First-principles data

compound & space group & system & functional & remark & result \\
\hline
CrMnTiO6 & P312, No. 149 & - & DFT-r2SCAN & not the ground state & N(E) within ~0.2 eV of EF 0.375 states/eV per atom; spin polarization near the Fermi level 100 %; maximum atom-resolved spin moment 2.783 Bohr magnetons \\
Ag4Cu4Co & I4/mmm, No. 139 & - & SOGGA11 & not the ground state & N(E) within ~0.2 eV of EF 0.745 states/eV per atom; spin polarization near the Fermi level -60.36 %; maximum atom-resolved spin moment 1.525 Bohr magnetons \\
Co4IrZr & F-43m, No. 216 & [001] axis strained uniaxially by +1% & BLYP & - & N(E) within ~0.2 eV of EF 1.265 states/eV per atom; spin polarization near the Fermi level -64.93 %; maximum atom-resolved spin moment 1.427 Bohr magnetons \\
MnCrW2 & Fm-3m, No. 225 & - & SCAN & - & N(E) within ~0.2 eV of EF 0.682 states/eV per atom; mean Fermi speed 3.875 10⁵ m/s \\
Sc4C2SbAs & P-6m2, No. 187 & (11-20) in-plane biaxial strain of +1%, no out-of-plane cell relaxation & DFT-PBEsol & - & N(E) within ~0.2 eV of EF 0.300 states/eV per atom; strain energy Es 2.565 meV atom⁻¹; half-trace of the in-plane stress tensor (compression negative) 2.521 GPa \\
B5N4Sb & Imm2, No. 44 & - & WC & - & N(E) within ~0.2 eV of EF 0.171 states/eV per atom \\
FeCrH & Pmma, No. 51 & biaxial ε∥ = +1.5%, (100) plane & DFT-HSE06 & - & N(E) within ~0.2 eV of EF 0.509 states/eV per atom \\
L12 Co3Nb & Pm-3m, No. 221 & uniaxial strain ∥ [001]: +1.6%, transverse dimensions constant & LDA+SOC & - & N(E) within ~0.2 eV of EF 1.105 states/eV per atom; mean Fermi speed 2.451 10⁵ m/s \\
CdPd & Pm-3m, No. 221 & - & DFT-HSE06 & - & N(E) within ~0.2 eV of EF 0.347 states/eV per atom \\
Ni4Pt3Co & Imm2, No. 44 & biaxial ε∥ = +2%, (100) plane & DFT-r2SCAN & - & N(E) within ~0.2 eV of EF 0.911 states/eV per atom; spin polarization near the Fermi level -71.16 %; maximum atom-resolved spin moment 2.207 Bohr magnetons; strain energy Es 8.440 meV atom⁻¹; half-trace of the in-plane stress tensor (compression negative) 5.107 GPa \\
V3Cr5 & P4/mmm & +1% biaxial strain in the (110) plane & optB86b-vdW & - & N(E) within ~0.2 eV of EF 0.626 states/eV per atom \\
GaPd & Pm-3m, No. 221 & - & GW (G₀W₀@PBEsol) & - & N(E) within ~0.2 eV of EF 0.360 states/eV per atom; mean Fermi speed 8.754 10⁵ m/s \\
MnCoPtAu6 & Cm & - & DFT (LDA) & - & N(E) within ~0.2 eV of EF 0.901 states/eV per atom; spin polarization near the Fermi level -65.04 %; maximum atom-resolved spin moment 3.941 Bohr magnetons \\
Co4Ge & C2/c, No. 15 & spin-restricted & HISS & - & N(E) within ~0.2 eV of EF 0.461 states/eV per atom \\
In2CuSn2 & C2/m, No. 12 & - & MN15-L & doubtful & N(E) within ~0.2 eV of EF 0.363 states/eV per atom \\
CuCo2Ti3 & P-3m1, No. 164 & - & DFT (LDA) & - & N(E) within ~0.2 eV of EF 1.289 states/eV per atom; maximum atom-resolved spin moment 0.003 Bohr magnetons \\